First-principles data

| formula | case | method | remark | ³⁵Cl isotropic HFCC [MHz] | ³⁵Cl dipolar hyperfine constant T (A∥ = a_iso + 2T) [MHz] |
|---|---|---|---|---|---|
| 4H-carborundum | hydrogen interstitial defect paired with a chlorine dopant on a carbon site, 4H polytype, charge +1, spin 1/2, on the quasi-cubic site of C, about C1 symmetry, nucleus: Cl with 4 Si at 2.21 to 2.51 Å, part of the defect, 2.51 Å from the atom with the most spin | HSE | the isotropic part lacks core polarization; in a test radical the isotropic part was over 25% off the all-electron value | 75.0 | 2.03 |